First-principles data

rhombohedral Sr3Cu2S2F4 (R-3m, #166) by r²SCAN → density ρ 4.63 g cm⁻³, energy relative to competing phases 49 meV per atom, cohesive energy (E_coh) 4.83 eV per atom
rhombohedral LiYTe2 (R-3m, #166) by r2SCAN+rVV10 → density ρ 5.12 g cm⁻³, cohesive energy (E_coh) 4.28 eV per atom
hexagonal Ba2MgGa3 (P6/mmm, #191) by r²SCAN → density ρ 4.50 g cm⁻³, cohesive energy (E_coh) 2.78 eV per atom, electronic DOS g(EF) 0.606 per eV per atom
monoclinic Rb3Lu2(AsO4)3 (C2/c, #15) by r²SCAN → density ρ 5.08 g cm⁻³, energy relative to competing phases 40 meV per atom, cohesive energy (E_coh) 4.96 eV per atom